First-principles data

* monoclinic hafnium oxide, O vacancy defect next to Sc at the Hf position, charge 0, spin 1/2, on the O site with 3 Hf at a mean 2.08 Å, about C1 symmetry, nucleus: O with 2 Hf at 2.02 to 2.04 Å and 1 Sc at 2.12 Å, 3.65 Å from the atom with the most spin: DD-PBE0 on HSE06 geometries isotropic ¹⁷O HFCC -9.04 MHz, anisotropic part b of the ¹⁷O hyperfine interaction (A∥ = a$_{iso}$ + 2b) -2.41 MHz, eQV_zz/h at the ¹⁷O nucleus 0.83 MHz, spin density integrated over the atom's Voronoi cell 0.035 electrons
* Si$_{3}$Ge:Se (P-4m2, [Se] = 7.5×10²⁰ cm⁻³, 2.08% of Si sites), ordered (non-random) alloy, ordered array of neutral dopants, site adjacent to 2 Si and 2 Ge atoms, undoped-host r2SCAN cell, site point group C2v, SOC off: TASK on r²SCAN geometries (remark: not checked against measurements; another form is close in energy, and other methods may prefer it; its carriers are neither clearly free nor bound) E$_{V}$(doped) − E$_{V}$(undoped) with the host cores aligned -0.108 eV, spectral weight retained by the valence band edge 96 %, Se share of the VB edge 2.2 %, host-core-aligned shift of the conduction band minimum (CBM) with doping -0.073 eV, Bloch character retained by the conduction band edge 96 %, atom-projected weight of Se at the conduction band edge E$_{C}$ 2.6 %
* a-SiO$_{2}$ with OH coverage of 4.1 nm⁻², Si atom (in C3H9OSi; bonded to H, O and C, and to O of the surface) of the adsorbed product of the step O-H* + SiHMe(OEt)2 → O-SiHMe(OEt)* + EtOH, θ = 0.69 nm⁻²: PBEsol ΔSCF on r²SCAN+rVV10 geometries (remark: not checked against measurements; one small patch, and a learned potential made the glass; the surface is metastable, as it has a lower form; the product may have lower forms) core-level Si 2p3/2 binding-energy shift (relative to Si bonded to H, 2 O and C in gaseous SiHMe(OEt)2) 0.49 eV
* a shorted capacitor of polar (Pca21) Hf0.5Zr0.5O2 (001) between Au(110) electrodes, 8 cation planes thick, ordered alloy, fcc Au strained to fit the film, abrupt single-domain model, polarization counted from cubic fluorite: HSE06 band edges on the r²SCAN+rVV10 line-up (remark: this method missed its lab check; the electrode is strained by up to 6.0%; an electrode reconstructed) electron barrier height for polarization directed away from the interface 3.43 eV, electron barrier Φ$_{e}$ at the interface with positive bound polarization charge 3.52 eV, p-type Schottky barrier with polarisation pointing away from the interface 2.40 eV, p-type Schottky barrier with polarisation pointing towards the interface 2.31 eV
* interstitial H atom just below the stepped (211) surface of rhodium, 15.5 H/nm² adlayer (11 per cell), weakest-bound atom placed in its most stable position at most 2.15 Å beneath the surface, all others adsorbed: BEEF-vdW on rescaled rev-vdW-DF2 geometries (remark: the same calculation in rev-vdW-DF2 missed its lab check on pure metals) ΔE vs. H(ads) 0.51 eV
* monoclinic ZrO2 (space group P21/c), La on Zr's site next to a vacancy of O, charge 0, spin 1/2, on the O site with 3 Zr at a mean 2.09 Å, about C1 symmetry, nucleus: O with 4 Zr at 2.09 to 2.28 Å, 2.09 Å from the atom with the most spin: HSE06 spin-up minus spin-down p occupation in the atom's PAW sphere 0.005 electrons
* 3C-silicon carbide, B at the Si position next to Al at the Si position, most favourable atomic arrangement for each defect charge: DD-r²SCAN (remark: not checked against measurements) lowest principal value of the force dipole tensor at defect charge q = 0 (positive when it dilates the crystal) -5.7 eV, middle principal value of the elastic dipole tensor P$_{ij}$ at q = 0 (positive = expands the crystal) -0.3 eV, elastic dipole tensor, max. principal value (q = 0, > 0 for expansion) 1.0 eV
* O interstitial near the Al$_{2}$O$_{3}$/4H-SiC(0001) interface, 5.0 Å from interface 2 into the 4H-SiC, C-face (000$\bar{1}$) 4H-SiC in contact with Al$_{2}$O$_{3}$, 1×C + 2×Si bonds for Q = +2, 3×Si bonds for Q = -2: HSE06 (remark: one site in one model) net spin moment of the cell at charge +1 1 μ_B, d$_{min}$ of the O atom (bond to C, q = +1) 1.379 angstrom, intrinsic atomic orbital charge, O atom, q = +1 -0.55 e, maximum Hirshfeld spin moment on a single atom (C), charge state +1 0.52 μ_B
* amorphous SrTiO3, reaction Sr-O + NH3 → Sr-NH2 + H-O of one molecule with one Sr-O bond, mean over 3 typical bonds: PBE0-D3(BJ) on r²SCAN+rVV10 geometries (remark: barely checked against measurements; a learned potential made the glass; probably about 0.2 eV too low, to judge by coupled cluster on molecules; the search is unsure in glasses with a metal; at some sites the attacked bond doesn't fully break) E(TS) − E(free molecule) − E(empty glass) 1.60 eV
* Ga vacancy near the pseudomorphic Al$_{0.5}$Ga$_{0.5}$N/GaN(0001) interface, d = 6.2 Å from interface 1 into GaN, (0001) Ga-face of GaN abutting Al$_{0.5}$Ga$_{0.5}$N, NN: 4 N: HSE06 (remark: one site in one model; this method missed its lab check) 14N isotropic hyperfine interaction at the main spin-bearing atom, charge state 0 12.4 MHz
* a shorted capacitor of wurtzite Al0.67Sc0.33N (0001) between Ti-ended TiN(111) electrodes, 8 cation planes thick, ordered alloy with zigzag chains of the rarer cation, rock-salt TiN strained to fit the film, abrupt single-domain model, with Hf in place of all the outermost cations at its top interface, polarized away from the top interface: r²SCAN+rVV10 (remark: not checked against measurements) mean cation–anion relative polar displacement along the plane normal in the bulk 0.50 angstrom
* an O vacancy near the interface of SiO2 on the polar faces of 4H-SiC, 3.1 Å into the amorphous SiO2 from interface 1, the Si face, (0001), of 4H-SiC against SiO2, total charge +1, reaction: Si-H-Si → Si-Si + H on a nearby anion: r²SCAN + transition-state theory with a kT/h prefactor (remark: one path at one site in one model; not checked against measurements) log10 of the zero-point-energy-corrected forward reaction frequency in Hz (s⁻¹) at 125 °C -16.5, log10 of the zero-point-energy-corrected forward reaction frequency in Hz (s⁻¹) at 400 °C -4.3, decadic logarithm of the ZPVE-corrected rate constant of the reverse reaction in s⁻¹ at 125 °C -11.4, decadic logarithm of the ZPVE-corrected rate constant of the reverse reaction in s⁻¹ at 400 °C -1.2
* Ir(111)-(2×2)-O (θ = 1/4, fcc sites), W atom (bonded to O and 4 Cl, and to O of the surface) of intact adsorbed WOCl4, θ = 0.98 nm⁻²: r²SCAN ΔSCF on r²SCAN+rVV10 geometries (remark: not checked against measurements; partly dissociated, with a bond stretched by over 18%; at best metastable, as a reacted form is lower; a bond of the surface opens; less sure for a transition metal in a compound) ΔBE(W 4f7/2) vs. W bonded to O and 4 Cl in WOCl$_{4}$(g) (adsorbate-free surface work function added) -3.60 eV, initial-state part of the W 4f7/2 shift (relative to W bonded to O and 4 Cl in gaseous WOCl4, after adding the adsorbate-free surface's work function) -1.13 eV, final-state (screening) part of the W 4f7/2 shift (relative to W bonded to O and 4 Cl in gaseous WOCl4, after adding the adsorbate-free surface's work function) -2.47 eV
* amorphous In-Ga oxide (In:Ga = 1:5), O atom (bonded to 1 In and 2 Ga at 1.84 to 2.17 Å), defect-free, quenched sample 3: HSE06 on r²SCAN geometries (remark: such values missed their lab check; a learned potential made the glass) NQCC C_Q for ¹⁷O 5.77 MHz
* Si-terminated ZrSi$_{2}$(021) with one Si atom in the surface plane replaced by Zn, unit-cell axes c < a < b: r²SCAN+rVV10 on rescaled rev-vdW-DF2 geometries (remark: the same calculation in rev-vdW-DF2 missed its lab check on pure metals; metastable, as the impurity lies lower away from the site) substitution energy of Zn for Si relative to bulk Zn and bulk Si 0.72 eV, energy of segregation from the corresponding site 5.6 Å deep to this site (negative if favorable) 0.04 eV
* sinoite (disilicon dinitride oxide), Cr at the Si position, charge -1, spin 3/2, about C1 symmetry, nucleus: Si with 1 O at 1.63 Å and 3 N at 1.67 to 1.74 Å, 3.06 Å from the atom with the most spin: HSE06 spin density integrated over the atom's Voronoi cell 0.008 electrons, N$_{s}$↑ − N$_{s}$↓ in the atom's PAW sphere 0.002 electrons, spin-up minus spin-down p occupation in the atom's PAW sphere 0.004 electrons, d-orbital spin population in the atom's PAW sphere 0.002 electrons